DFT results

ωB97M-V/SMD//B3LYP-D4 predicts that the intermediate in the aqueous cleavage of the Si-O bond of Si(CH2Cl)(OH)2-OSiH3 (a cluster model of a low-k film or a silane's monolayer) by OH⁻ (3 further explicit waters, etchant at 1 mol/L, associative path; at this point: adduct) has a WBI of the Si–O bond to the leaving group of 0.51, a central Si atomic charge (IAO) of 1.76 e and an IAO charge on the leaving O of -1.02 e. ωB97X-D3(BJ) (ωB97X-V for some structures) gives the Ni(dmap)2 + H → Ni(CH$_{3}$N(CH$_{2}$)CH$_{2}$CH(CH$_{3}$)O)(dmap) + H$_{2}$ abstraction channel in the gas phase (dmap: 1-dimethylamino-2-propoxide) (remark: spin-contaminated) a S(products) − S(reactants) at 298 K and 1 bar of 43.5 J/(mol K) and a zero-point energy difference (products minus reactants) of -13.5 kJ/mol. HSE06 on r²SCAN geometries predicts that GaN (P63mc) with Zn on 2.08% of the Ga sites (9.2×10²⁰ cm⁻³) (periodic array of neutral dopants, at the undoped r2SCAN lattice, no spin-orbit coupling) (remark: this method missed its lab check) has a Burstein–Moss shift ΔE$_{BM}$ (undoped host, rigid bands, same hole concentration) of 0.245 eV, an optical effective mass of the undoped host at the same hole concentration in the rigid-band approximation of 1.38 m_0 and an unscreened plasma energy of the undoped host in the rigid-band approximation at the same hole concentration of 0.957 eV. r²SCAN+rVV10 predicts that the reaction C2H2(g) → C2H2* (addition to dangling bonds; one C atom bonds to each site) at neighbouring atoms of two dimers in one row (bare Ge and bare Ge) on clean Si(001)-2×1 (2.36 nm² cell) has a change in activation energy on including ZPE, with the adsorbed state as the initial state of -0.02 eV, a difference in zero-point energy between the transition state and the separated reactants of 0.01 eV and a ΔE$_{ZPE}$ of adsorption, prior to reaction of 0.03 eV. r²SCAN+rVV10//rev-vdW-DF2 gives CH$_{2}$C(OH)CHCO on the (111) surface of rhodium (remark: the same calculation in rev-vdW-DF2 missed its lab check; the slab's lower magnetic state isn't used) a surface binding energy of the adsorbate, E$_{b}$ (negative if bound) of -3.59 eV and a formation energy (gas-phase references: CH$_{4}$, H$_{2}$O, H$_{2}$) of 4.23 eV. HSE06 hybrid DFT predicts that a V$_{Ga}$ center in Ga1 N1 (charge -2, spin 1/2, about Cs symmetry, nucleus: Ga with 4 N at 1.94 to 1.96 Å, 4.74 Å from the atom with the most spin, mean of 2 alike) has a nuclear quadrupole coupling constant (NQCC) of gallium-69 of 3.00 MHz, an EFG asymmetry (V$_{xx}$ − V$_{yy}$)/V$_{zz}$ of 0.75, an integrated spin magnetization in the atom's Voronoi volume of 0.003 electrons, a p-orbital spin population in the atom's PAW sphere of 0.002 electrons and a d-orbital spin population in the atom's PAW sphere of 0.001 electrons. r²SCAN+rVV10 predicts that initially bare Al(111), after adsorbing 21.8 O per nm² (0.83 nm² cell) (remark: a rebuilt layer, which a real surface needn't reach; this method missed its lab check on level shifts) has an electron work function of 4.56 eV and a modification-induced work function change, ΔΦ of 0.38 eV. CCSD(T)//ωB97X-D3(BJ) gives the gas-phase dissociation SiHF2I → SiHF2 + I (remark: not checked against measurements) a BDE(0 K) of 3.32 eV. RPBE//r²SCAN+rVV10 predicts that an inhibitor layer of aniline (bound by aniline → aniline*) on clean Pt(111) (surface cell area 1.67 nm²) (remark: r2SCAN+rVV10 missed its lab check on layers' densities and losses) has a saturated surface coverage, with filling stopped when sites run out or the energy gain per further molecule is more than 1.0 eV below that of the first of 2.4 molecules per nm². harmonic transition-state theory on r²SCAN+rVV10//rev-vdW-DF2 gives the reaction cyclo[CH2CH2CH2CHCH]* → cyclo[CH2CH2CHCHCH]* + H* on Si-terminated Mo5Si3(110) (remark: the same calculation in rev-vdW-DF2 missed its lab check on barriers) a 200 °C forward rate constant, log10(k/s⁻¹) of 4.2, a 300 °C forward rate constant, log10(k/s⁻¹) of 5.7, a 400 °C forward rate constant, log10(k/s⁻¹) of 6.8, a log10 of the backward rate constant in site⁻¹ s⁻¹ at 300 °C and unit coverages of 7.9 and a log₁₀ of the surface reaction probability per collision from the gas phase at 300 °C of 0.0. r2SCAN meta-GGA gives (N$_{2}$)_i in low-density a-InGaZnO$_{4}$ (ρ = 5.24 g cm⁻³) (site: beside a void, form at q = 0: N$_{2}$ molecule, metal bonds: none on either N, E$_{C}$ − E$_{F}$ = 0 eV, reference: N$_{2}$(g)) (remark: a learned potential made the glass; not checked against measurements; without dispersion; one site in one model) a ΔE$_{f}$ (charge 0) of -0.16 eV. DFT-LDA predicts that HfO$_{2}$:In (Pca2₁, 12.5% cation-site substitution, 3.12% of O sites vacant for charge balance) (cell and ions relaxed to zero stress, single Hf$_{28}$In$_{4}$O$_{62}$ SQS cell) (remark: not checked against measurements) has a cell length a of 5.182 Å, a b-axis lattice parameter of 5.001 Å and a c-axis length of 5.027 Å. harmonic transition-state theory on rev-vdW-DF2 predicts that CHOH_ads → COH_ads + H_ads on silicon-terminated tetragonal WSi$_{2}$(112) (remark: this method missed its lab check on barriers) has a log10 of the backward rate constant in site⁻¹ s⁻¹ at 300 °C and unit coverages of 3.5. r²SCAN+rVV10 gives a Si atom (in C3H9Si; bonded to 3 C, and to O of the surface) of reacted SiMe3Cl (split into C3H9Si (on O) and Cl (on Hf)) on monoclinic HfO$_{2}$ with a fluorinated (001) face carrying bridging fluorine at an areal density of 7.6 nm⁻² (coverage = 0.95/nm2) (remark: one of several forms of this termination; the surface is metastable, as it has a lower form; other products may be lower) a shortest Si–C bond length of 1.86 Å, a largest bond length d(Si–C) of 1.87 Å, an interatomic distance of the Si-O bond (adsorbate to substrate) of 1.72 Å and a vertical offset Δz from the highest non-H atom of the pre-adsorption surface of 1.6 Å. RPBE gives a Σ = 17 [1$\bar{1}$0] symmetrical tilt boundary on the (223) plane of b.c.c. Ta (remark: not checked against measurements; may depend on the cell's size) an ideal work of separation of 4.06 J/m². rev-vdW-DF2 on r²SCAN+rVV10 geometries predicts that the reaction Si-N + H2 → Si-H + H-N of one molecule with one Si-N bond in amorphous-phase Si$_{3}$N$_{4}$ (single typical site: bond length 1.74 Å, Si under attack with 4 N neighbors, departing N with 3 Si neighbors and angles to the bond of 93° and 145°) (remark: barely checked against measurements; a learned potential made the glass; other bonds change too; probably about 0.2 eV too low, to judge by coupled cluster on molecules; the attacked bond doesn't fully break) has a TS energy (relative to the isolated molecule and bare glass) of 2.43 eV and a barrier to reaction from the molecule's energetically most favourable state beside the bond of 1.18 eV.